Computed values

| formula | space group | case | method | remark | average nearest-neighbor distance ⟨dNN⟩ [angstrom] | film thickness t from the outermost nuclear positions [angstrom] | minimum atomic pair distance r_min [angstrom] |
|---|---|---|---|---|---|---|---|
| Sr2FeTaO6 | P21/c | (010) surface, 8.4 Å film | hybrid DFT (HSE06) | not the ground state | 2.021 | 7.623 | 1.774 |
| MnNi2 | I41/amd | (001) surface, 16.2 Å film | DFT (PBEsol) | - | 2.451 | 14.38 | 2.420 |
| Be2Zr (11-20) surface | No. 191 | slab thickness = 9.5 Å | DFT (r2SCAN) | - | 2.329 | 7.431 | 2.148 |
| LiBa2AlS4 (100) surface | No. 11 | slab thickness = 13.7 Å | hybrid DFT (HSE06) | - | 2.481 | 12.22 | 2.198 |